Calculated properties

Calculations on NaHgBrF2 (P21/m) with r2SCAN+rVV10 yield a 5d orbital population per Hg atom (occupied states) of 9.9, a Hg 5d-band center vs. VBM (occupied states) of -4.57 eV, a 4p orbital population per Br atom (occupied states) of 5.5, a Br 4p-band center vs. VBM (occupied states) of -1.16 eV, a 2p orbital population per F atom (occupied states) of 5.8 and a F 2p-band center vs. VBM (occupied states) of -2.13 eV. With r2SCAN, we obtain for NaYO$_2$ (sodium yttrium oxide) (No. 15) a mean atoms-in-molecules (AIM) charge on Na of 0.86 e, a mean atoms-in-molecules (AIM) charge on Y of 2.16 e and a mean atoms-in-molecules (AIM) charge on O of -1.51 e. With r2SCAN+rVV10, we obtain for Cs$_2$KSnBr$_6$ (No. 87) a cell volume per atom of 38.4 Å^3/atom. With r2SCAN, we obtain for LaIrAl$_4$ (No. 63) a 5d orbital population per La atom (occupied states) of 2.5, a centroid of the occupied La 5d PDOS (E$_F$ = 0) of -2.33 eV, a 4f orbital population per La atom (occupied states) of 0.2, a centroid of the occupied La 4f PDOS (E$_F$ = 0) of -1.61 eV, a 5d orbital population per Ir atom (occupied states) of 8.2 and a centroid of the occupied Ir 5d PDOS (E$_F$ = 0) of -3.21 eV. With r2SCAN, we obtain for kravtsovite (PdAg$_2$S) a palladium 4d density of states at the Fermi energy per eV per palladium atom of 0.14, a silver 4d density of states at the Fermi energy per eV per silver atom of 0.012 and a sulfur 3p density of states at the Fermi energy per eV per sulfur atom of 0.10. Calculations on Zn3MnS4 (P-43m) with r2SCAN yield a mean atoms-in-molecules (AIM) charge on Zn of 0.97 e, a mean atoms-in-molecules (AIM) charge on Mn of 1.23 e and a mean atoms-in-molecules (AIM) charge on S of -1.03 e. With r2SCAN+U, we obtain for Mn$_3$Nb(PO$_4$)$_6$ (No. 146) a volume dependence of the magnetic moment, ∂ln m/∂ln V of 0.24 and a bulk modulus under hydrostatic loading of 65.9 GPa. With r2SCAN+rVV10, we obtain for TaP$_2$NCl$_{12}$ (No. 15) a P–N nearest-neighbor distance of 1.55 Å, a P–Cl nearest-neighbor distance of 1.96 Å and a Ta–Cl nearest-neighbor distance of 2.35 Å.